- SiSe2 in Ibam, on the lattice of SiS2: PBE+D3(BJ) compression modulus 29 GPa
- rutile-type manganese(II) fluoride: DFT-r2SCAN compression modulus 101 GPa; vs experiment: bulk modulus 88.8 GPa (rutile, 300 K, adiabatic, Hill average of single-crystal constants, pulse ultrasonic)